Simulation summary

ScSeF [C2/m]
functional: rev-vdW-DF2
formation energy: -2.67 eV per atom

Al₄CuIrBa₂ [Amm2]
functional: LDA
remark: doubtful: it includes the strain energy of another functional's geometry
formation energy: -0.44 eV per atom

WZr₃Ta₄ [P4/mmm]
functional: PBEsol
formation energy: 0.13 eV per atom

Pd₂CeMgP₂ [P-3m1]
functional: PBEsol
formation energy: -1.00 eV per atom